Computed values

When a free-standing (111) film of 6 cation layers cut from polar orthorhombic (Pca21) ZrO2 (polar axis c, 1×2 cell, with 2 × (OH⁻ added on the positive face and H⁺ added on the negative face), doped with 1 Si for Zr per 92 Å² cell, dopants in the outermost cation layer at the polarization's negative face) is calculated with one-shot HSE06 on r²SCAN+rVV10 orbitals and geometries (remark: the same calculation in r2SCAN+rVV10 missed its lab check), the segregation energy E_seg with respect to the middle of the film (negative values favor segregation) is -1.517 eV per Si.